| formula | system | theory | remark | ΔE_vac vs. the unmodified surface (referenced to the potential deep in the slab) [eV] |
|---|---|---|---|---|
| β-Si3N4(0001) with 5.3 HF/nm² adsorbed on a surface initially bearing 6.0 F/nm² and 6.0 NH/nm² | cell area 1.50 nm² | RPBE//r2SCAN+rVV10 | a rebuilt layer, which a real surface needn't reach | -0.56 |